Simulation summary

rev-vdW-DF2 run on dissociation of Al(acac)Cl* into Al(acac)* and Cl* on Al/Ir-terminated IrAl(110), acac: acetylacetonate finished: aluminum-chlorine distance in the activated complex (bond being broken) = 3.18 Å, modulus of the imaginary harmonic frequency of the transition structure on a rigid slab = 20 cm^-1, q_Bader(ads) at the TS = 0.63 e, zero-point energy correction to the forward activation energy = 0.00 eV
r²SCAN run on Nb at the coincidence boundary between Mo (110) and Ru (0001), one solute atom per 1.05 nm², with Ru strained 3% and 0.9% to fit a 15:16 surface-cell match at 24.7° rotation (remark: not checked against measurements; an idealized interface, with no sites tried inside the Ru) finished: segregation energy at the most stable site, relative to a substitutional site in bulk Mo (negative = favorable segregation) = -0.15 eV
r²SCAN+rVV10//rev-vdW-DF2 run on adsorbed CH3CH2CH2CH on Pt(111) (remark: the same calculation in rev-vdW-DF2 missed its lab check) finished: ΔE_form (ref. CH4(g) and H2(g)) = 2.35 eV
HSE06-D3(BJ)//r²SCAN+rVV10 run on (111) surface of silicon with one F atop every top-layer Si atom, etch step (*Si)SiF3 + F2(g) → *SiF + SiF4(g) (F2 breaking the last Si-Si back bond; once the site has reacted with 2 F2), in-plane supercell area: 1.15 nm2 (remark: not checked against measurements; an adsorbed atom starts beneath the surface) finished: adsorption energy before reaction (negative if bound) = -0.03 eV, reaction energy ΔE = E(separated products) − E(separated reactants), best site found = -8.13 eV
r²SCAN run on non-crystalline In–Ga–Zn oxide with [In]:[Ga]:[Zn] = 5:1:6, O atom (bonded to 1 In and 3 Zn; 3.59 Å from the defect) at an O vacancy holding one H (charge +1; as H on metal; the missing O was bonded to 1 In, 1 Ga and 1 Zn; nearest metals Ga at 1.8 Å, In at 2.0 Å, Zn at 2.8 Å, In at 3.4 Å and Zn at 3.7 Å) (remark: not checked against measurements; a learned potential made the glass; without the cell's charged background, about 0.2 eV higher per unit of positive charge; with the core hole its sign may differ) finished: initial-state oxygen 1s core-electron binding energy minus its mean value in the film without defects = 0.10 eV, ΔEB(O 1s, initial state) with respect to the same site in the defect-free cell = 0.02 eV
transition-state theory on rev-vdW-DF2//r²SCAN+rVV10 run on clean (110) surface of tungsten, reaction Ru(EtCp)2 → Ru(EtCp)* + EtCp* (Ru(EtCp)2 = bis(ethylcyclopentadienyl)ruthenium) at a full inhibitor layer of acetic acid (bound by AcOH → C2H3O2* + ½ H2; 7.4 per nm²), 1.48 nm² supercell, gas pressure 10 Pa (remark: not checked against measurements; a surface atom is drawn up, over an unknown barrier; from a constrained structure, not a true saddle; its electronic state is in doubt; the final products' energy is unknown; the inhibitors move aside, over an unknown barrier; with estimated vibrations) finished: log10(r_net / s⁻¹) per site at 150 °C, competing reactions neglected = -117.0, log10(r_net / s⁻¹) per site at 250 °C, competing reactions neglected = -95.0, log10(r_net / s⁻¹) per site at 350 °C, competing reactions neglected = -80.0
B2GP-PLYP-D3(BJ)//ωB97X-D3(BJ) run on dissociative attachment (e + Mn(OAc) → OAc⁻ + Mn, gas phase) (remark: not checked against measurements) finished: 0 K thermochemical limit for the reaction = 0.47 eV
B2GP-PLYP-D3(BJ)//ωB97X-D3(BJ) run on the gas-phase dissociative electron attachment e⁻ + ScEtCl2 → ScCl2 + C2H5⁻ (remark: not checked against measurements) finished: 0 K thermochemical limit for the reaction = 3.35 eV
ωB97M-V//ωB97X-D3(BJ) run on dissociation of NbO(NH2)⁻ into Nb(NH2)⁻ and O in the gas phase (remark: not checked against measurements; a ground state's spin is unsure) finished: 0 K dissociation energy = 7.61 eV
RPBE run on Co-site Si at the commensurate B20 CoSi(001)/TiN(111) heterointerface, N-terminated on the TiN side, Γ = 1/1.15 nm⁻² (antisite atoms), 6:15 surface-cell registry, azimuthal rotation 0°, TiN strained 1.5% and -2.4% (remark: not checked against measurements; an idealized interface, with no sites tried inside the TiN; the host has moments that may be an artifact; the interface was relaxed in a higher electronic state) finished: minimum segregation energy over all sites, relative to a substitutional site in bulk CoSi (negative if bound) = -2.92 eV
transition-state theory on optB88-vdW//r²SCAN+rVV10 run on Cu2O(100) with 5.6 bridging OH/nm² (model of native copper oxide), reaction O-H* + RuCpEt(CO)2 → O-Ru(C5H5)(CO)2* + C2H6 (RuCpEt(CO)2 = dicarbonyl(cyclopentadienyl)(ethyl)ruthenium), 1.43 nm² supercell, gas pressure 10 Pa (remark: r2SCAN+rVV10 missed its lab check on sticking probabilities; with estimated vibrations) finished: log10(r_net / s⁻¹) per site at 150 °C, competing reactions neglected = -11.1, log10(r_net / s⁻¹) per site at 250 °C, competing reactions neglected = -9.3, log10(r_net / s⁻¹) per site at 350 °C, competing reactions neglected = -8.1, log10(r_net / s⁻¹) per site at 450 °C, competing reactions neglected = -7.2
PBE0-D3(BJ)/SMD//B3LYP-D4 run on the aqueous cleavage of the Ge-Sn bond of GeF3-SnH3 (a cluster model of GeSn) by HF2⁻, 3 further explicit waters, etchant at 1 mol/L, associative path (remark: this method missed its lab check) finished: relative Gibbs energy of IM3 at 25 °C (bond broken, new group bound to the center, separated reactants = 0) = 104.5 kJ mol⁻¹, ΔG‡ of TS4 (H transfer) measured from the separated reactants at 25 °C = 113.7 kJ mol⁻¹, G(product complex) − G(separated reactants) at 25 °C = -6.7 kJ mol⁻¹